Simulation summary

Q: What does DFT (r2SCAN) give for orthorhombic AlGaO3(100) [Pna2_1]?
A: The surface energy γ is 1.70 J/m².